DFT results

When BaNi₂Ge₂ [I4/mmm] is calculated with DFT (r2SCAN), the root-mean-square Fermi velocity is 5.63 10⁵ m/s and the ratio of the middle to the lowest plasma frequency is 1.6.
We ran DFT (r2SCAN) on the (20-1) surface of CoAl(BO3)2 [P2/c] (no spin) (remark: may be polar) and found that its surface energy is 1.85 J/m².
We ran Boltzmann equation in r2SCAN+U, with Al's mass set to 96 on AlMo(BO₃)₂ [R3̄] (temperature: 300, mass of: Al, mass: 96.0) and found that its mean width of the phonons, as a share of their frequency, at 300 K by the Boltzmann equation in r2SCAN+U, with one element's mass changed is 0.73 %, its share of the lattice thermal conductivity that is tunnelling between modes at 300 K by the Boltzmann equation in r2SCAN+U, with one element's mass changed is 0.97 %, its share of the heat-carrying phonons' scattering that is by four-phonon collisions at 300 K by the Boltzmann equation in r2SCAN+U, with one element's mass changed is 2.0 % and its free path beyond which half of the heat is carried at 300 K by the Boltzmann equation in r2SCAN+U, with one element's mass changed is 95.2 nm.
We ran DFT (r2SCAN) on LiSc₃As₂TeS [P2₁/m] and found that its magnetic moment is 0.00 μB per atom.
We ran DFT (r2SCAN) on PtIrO₂ [R3̄m] and found that its bulk modulus is 229 GPa.
We ran DFT (r2SCAN) on RbSr2BiO5 [Immm] and found that its bulk modulus is 87 GPa.
We ran Boltzmann equation in the hybrid HSE06 on MgTi(BO₃)₂ [R3̄] (temperature: 300, grain: 20) and found that its mean lattice thermal conductivity at 300 K by the Boltzmann equation in HSE06 is 11.57 W/(m K), its lattice thermal conductivity in its worst direction at 300 K by the Boltzmann equation in HSE06 is 8.52 W/(m K), its ratio of the best direction's lattice thermal conductivity to the worst's at 300 K by the Boltzmann equation in HSE06 is 1.54, its mean width of the phonons, as a share of their frequency, at 300 K by the Boltzmann equation in HSE06 is 1.10 %, its share of the lattice thermal conductivity that is tunnelling between modes at 300 K by the Boltzmann equation in HSE06 is 3.31 % and its mean lattice thermal conductivity in HSE06 at 300 K in grains of 20 nm is 5.8 W/(m K).
We ran DFT (r2SCAN) on YOF [P4̄] and found that its density is 5.08 g/cm³, its energy above competing phases is 33 meV/atom and its cohesive energy is 6.77 eV/atom. Experimentally, YOF (phase not stated) has a density of 5.18 g/cm³.
When a (110)-oriented TiRuIrAl surface [F4̄3m] is calculated with DFT (r2SCAN), the surface energy is 2.84 J/m².
When Ru₂InP [Pmmn] is calculated with DFT (r2SCAN), the bulk modulus is 170 GPa.
We ran r2SCAN, from the optical spectrum on MnTi₂O₄ spinel and found that its plasma energy of the free electrons is 1.48 eV.
When the (100) surface of TiTaO3N [P21] is calculated with DFT (r2SCAN), the surface energy is 1.44 J/m².
We ran Boltzmann equation in PET-MAD, on a structure that the potential relaxed and DFT didn't on ZnAlAsS [R3m] (temperature: 300) and found that its mean lattice thermal conductivity at 300 K by the Boltzmann equation in a learned potential is 18.62 W/(m K), its lattice thermal conductivity in its best direction at 300 K by the Boltzmann equation in a learned potential is 19.08 W/(m K), its lattice thermal conductivity in its worst direction at 300 K by the Boltzmann equation in a learned potential is 18.39 W/(m K), its ratio of the best direction's lattice thermal conductivity to the worst's at 300 K by the Boltzmann equation in a learned potential is 1.04, its mean lattice thermal conductivity with one isotope of each element at 300 K by the Boltzmann equation in a learned potential is 19.26 W/(m K) and its mean width of the phonons, as a share of their frequency, at 300 K by the Boltzmann equation in a learned potential is 0.92 %.
We ran hybrid DFT (HSE06) on RbKNaAlH₂F₄ [P4₂/mmc] and found that its calculated band gap is 7.20 eV.
We ran phonons alone in r2SCAN, at 300 K on ScNbB₄ [P6/mmm] and found that its mean free path of electrons at 300 K in r2SCAN is 25.2 nm.
When La₂RhIrO₆ [C2/m] (temperature: 300) is calculated with DFT (r2SCAN), the lattice thermal conductivity in its best direction at 300 K by the Boltzmann equation in r2SCAN is 26.66 W/(m K), the mean lattice thermal conductivity with one isotope of each element at 300 K by the Boltzmann equation in r2SCAN is 18.18 W/(m K), the share of the heat-carrying phonons' scattering that is by four-phonon collisions at 300 K by the Boltzmann equation in r2SCAN is 4.1 %, the free path beyond which half of the heat is carried at 300 K by the Boltzmann equation in r2SCAN is 44.0 nm, the lattice thermal conductivity along a at 300 K by the Boltzmann equation in r2SCAN is 12.32 W/(m K) and the lattice thermal conductivity along b at 300 K by the Boltzmann equation in r2SCAN is 26.66 W/(m K).
We ran r2SCAN+U on Ba₂MnTiO₆ [Fm3̄m] and found that its density is 6.38 g/cm³ and its energy above competing phases is 64 meV/atom.
When HfSnN₂ [R3̄m] is calculated with hybrid DFT (HSE06), the calculated band gap is 0.12 eV.
We ran DFT (r2SCAN) on a (110)-oriented SrBrF₅ surface [P2₁/m] and found that its surface energy is 0.21 J/m².
When the (105) surface of CsAu2Cd2 [I4/mmm] is calculated with r2SCAN+rVV10, the work function is 3.05 eV.
When chalcopyrite MgSnP₂ is calculated with Boltzmann equation in the hybrid HSE06, the share of the lattice thermal conductivity that is tunnelling between modes at 300 K by the Boltzmann equation in HSE06 is 0.63 %, the ratio of the best direction's lattice thermal conductivity to the worst's at 300 K by the Boltzmann equation in HSE06 is 1.17, the lattice thermal conductivity in HSE06 at 300 K in the worst direction is 19.2 W/(m K), the mean width of the phonons, as a share of their frequency, at 300 K by the Boltzmann equation in HSE06 is 0.72 % and the mean lattice thermal conductivity at 300 K by the Boltzmann equation in HSE06 is 20.25 W/(m K).
When K₃AlO₃ [C2/m] is calculated with DFT (r2SCAN), the density is 2.66 g/cm³, the energy above competing phases is -20 meV/atom and the cohesive energy is 4.27 eV/atom.
We ran DFT (r2SCAN) on Be2ScSbO6 [R-3] and found that its shear modulus is 109 GPa and its Young's modulus is 277 GPa.
We ran DFT (r2SCAN) on ordered Mg₀.₅Cd₀.₅ [Cmmm] and found that its formation energy is -0.10 eV per atom. Experimentally, Mg0.5Cd0.5 (Pmma) has a formation enthalpy of -0.0867 eV/atom (298 K).